AFQMC run on AsOF (Cc) finished: atomization energy per atom = 3.894 eV/atom
r²SCAN+SOC run on Zn3Si (P63/mmc), on the lattice of Cu3Si finished: N(E) within ~0.2 eV of E_F = 0.303 states/eV per atom